Computed values

[r²SCAN] V_In–2H complex near the interface of a-Al2O3 on a-In3GaZn2O8, 2.3 Å into the amorphous In3GaZn2O8 from interface 1 (remark: one site in one model; not checked against measurements): E_bind (>0 if bound) with respect to 2 separate H_i at 5.3 Å inside a-In3GaZn2O8, EF at the a-In3GaZn2O8 mid-gap = 0.58 eV